{"compound": "Mg3Y3IrPt2", "space_group": "P31m", "system": "neutral Pt vacancy, 27-atom cell", "method": "PBEsol", "density of states within about 0.4 eV of the Fermi level [states/eV per atom]": 0.696}
{"compound": "As1 Co1 Pd5", "space_group": "P4/mmm", "system": "neutral Co vacancy (VCo), 28-atom simulation cell", "method": "r2SCAN", "density of states within about 0.4 eV of the Fermi level [states/eV per atom]": 0.514, "spin polarisation near the Fermi level [%]": -1.39, "net spin moment of the cell [μB]": 3.044, "largest spin moment on one atom [μB]": 2.481}
{"compound": "In1 Ir2 Sc1", "space_group": "Fm3̄m", "system": "neutral In vacancy (VIn), 32-atom simulation cell", "method": "r2SCAN", "remark": "doubtful: the average over energy may be far from the value at the Fermi level itself, and can even change the other way", "density of states within about 0.4 eV of the Fermi level [states/eV per atom]": 0.282}
{"compound": "Al4 Ir2 Ni1 Pt1", "space_group": "P4mm", "system": "Co incorporated on the Ir sublattice (CoIr) (8-fold site), 1 out of 8", "method": "OFR2", "density of states within about 0.4 eV of the Fermi level [states/eV per atom]": 0.314}
{"compound": "Al1 Ca2 Cu4 Zn3", "space_group": "P4̄m2", "system": "neutral Ca vacancy (VCa), 30-atom simulation cell", "method": "SOGGA11", "density of states within about 0.4 eV of the Fermi level [states/eV per atom]": 0.447}
{"compound": "Sr3Pd4Bi2Sb2", "space_group": "P-3m1", "method": "PBEsol", "density of states within about 0.4 eV of the Fermi level [states/eV per atom]": 0.360}
{"compound": "zirconium disilicide", "space_group": "C2/c", "system": "In incorporated on the Zr sublattice (InZr), 1 out of 10", "method": "HSEsol", "density of states within about 0.4 eV of the Fermi level [states/eV per atom]": 0.245}
{"compound": "Rh1 Si1 V6", "space_group": "Pm3̄", "method": "optB86b-vdW", "density of states within about 0.4 eV of the Fermi level [states/eV per atom]": 1.163}
{"compound": "HfZr3TiN5", "space_group": "I4mm", "system": "S substituting for N (next to 4 Hf and 2 Zr), 1 in 25", "method": "BEEF-vdW", "density of states within about 0.4 eV of the Fermi level [states/eV per atom]": 0.392}
{"compound": "Fe1 Li1 O6 Pb2", "space_group": "R3", "method": "PBEsol", "density of states within about 0.4 eV of the Fermi level [states/eV per atom]": 0.311, "spin polarisation near the Fermi level [%]": -60.99, "largest spin moment on one atom [μB]": 1.399}
{"compound": "MgLaSn", "space_group": "P63/mmc", "system": "Ag substituting for Mg, 1 in 12", "method": "HSE06", "density of states within about 0.4 eV of the Fermi level [states/eV per atom]": 0.425}
{"compound": "IrCuB", "space_group": "Fdd2", "system": "neutral Cu interstitial, 24-atom cell", "method": "HSE06", "density of states within about 0.4 eV of the Fermi level [states/eV per atom]": 0.179}